SiC (polytype 3C, space group F-43m, dopant N, C-site dopant occupancy 3.7%, concentration 1.8×10²¹ cm⁻³), periodic charge-neutral doping, pristine r2SCAN lattice constants, SOC not included | TASK on r²SCAN geometries (remark: not checked against measurements) | valence-band shift ΔEv relative to the undoped crystal, aligned at the host cores: -0.082 eV | Bloch character retained by the valence band edge: 96 % | N share of the VB edge: 0.8 % | CBM shift upon doping, with host-core alignment: -0.117 eV | Bloch character retained by the conduction band edge: 99 % | N contribution to the conduction band minimum: 1.6 %
InAs (F-43m) with Be on 3.7% of the In sites (6.6×10²⁰ cm⁻³), periodic array of neutral dopants, at the undoped r2SCAN+rVV10 lattice, no spin-orbit coupling | LAK on r²SCAN geometries (remark: not checked against measurements) | valence-band shift ΔEv relative to the undoped crystal, aligned at the host cores: 0.039 eV | Bloch character retained by the valence band edge: 98 % | Be share of the VB edge: 0.3 % | CBM shift upon doping, with host-core alignment: 0.063 eV | Bloch character retained by the conduction band edge: 100 % | Be contribution to the conduction band minimum: 1.2 %
InAs (space group F-43m) doped with 6.6×10²⁰ cm⁻³ Sn occupying 3.7% of the In sublattice, periodic impurity array (q = 0), undoped r2SCAN+rVV10 latt. params., w/o SOC | DFT (r2SCAN) (remark: not checked against measurements) | valence-band shift ΔEv relative to the undoped crystal, aligned at the host cores: -0.042 eV | Bloch character retained by the valence band edge: 99 % | Sn share of the VB edge: 0.5 % | CBM shift upon doping, with host-core alignment: -0.116 eV | Bloch character retained by the conduction band edge: 95 % | Sn contribution to the conduction band minimum: 3.7 %
Ge:Ga (Fd-3m, [Ga] = 3.4×10²⁰ cm⁻³, 0.781% of Ge sites), periodic arrangement of neutral dopant atoms, undoped bulk r2SCAN cell dimensions, without spin-orbit coupling, E_CBM evaluated at L | TASK on r²SCAN geometries (remark: not checked against measurements) | valence-band shift ΔEv relative to the undoped crystal, aligned at the host cores: 0.055 eV | Bloch character retained by the valence band edge: 98 % | Ga share of the VB edge: 1.4 % | CBM shift upon doping, with host-core alignment: 0.030 eV | Bloch character retained by the conduction band edge: 98 % | Ga contribution to the conduction band minimum: 0.4 %
ZnO:Sn (P6₃mc) with [Sn] = 8.8×10²⁰ cm⁻³ (2.08% of Zn sites), periodic charge-neutral doping, pristine r2SCAN lattice constants, SOC not included | DFT (r2SCAN) (remark: not checked against measurements) | valence-band shift ΔEv relative to the undoped crystal, aligned at the host cores: -0.012 eV | Bloch character retained by the valence band edge: 95 % | Sn share of the VB edge: 0.0 %
Si3Ge (space group P-4m2) in which Bi replaces 2.08% of the Ge atoms (2.5×10²⁰ cm⁻³), non-SOC calculation, ordered alloy host at its undoped r2SCAN lattice constants, periodic neutral impurity array | TASK on r²SCAN geometries (remark: not checked against measurements) | valence-band shift ΔEv relative to the undoped crystal, aligned at the host cores: -0.010 eV | Bloch character retained by the valence band edge: 100 % | Bi share of the VB edge: 0.8 % | CBM shift upon doping, with host-core alignment: -0.115 eV | Bloch character retained by the conduction band edge: 92 % | Bi contribution to the conduction band minimum: 5.1 %
GaN:S (P6₃mc) with [S] = 9.2×10²⁰ cm⁻³ (2.08% of N sites), periodic charge-neutral doping, pristine r2SCAN lattice constants, SOC not included | LAK on r²SCAN geometries (remark: not checked against measurements) | valence-band shift ΔEv relative to the undoped crystal, aligned at the host cores: -0.032 eV | Bloch character retained by the valence band edge: 98 % | S share of the VB edge: 0.9 % | CBM shift upon doping, with host-core alignment: -0.008 eV | Bloch character retained by the conduction band edge: 98 % | S contribution to the conduction band minimum: 0.7 %
rhombohedral InGaZnO4 (R3m) with Nb substituting for 11.1% of the Zn (1.4×10²¹ dopants per cm³), Ga and Zn ordered into separate layers, periodic impurities in the neutral charge state, lattice vectors from r2SCAN before doping, SOC off | LAK on r²SCAN geometries (remark: not checked against measurements) | valence-band shift ΔEv relative to the undoped crystal, aligned at the host cores: -0.202 eV | Bloch character retained by the valence band edge: 71 % | Nb share of the VB edge: 0.5 % | spin splitting at the top of the valence band (E_minority − E_majority): 0.006 eV | CBM shift upon doping, with host-core alignment: 0.011 eV | Bloch character retained by the conduction band edge: 98 %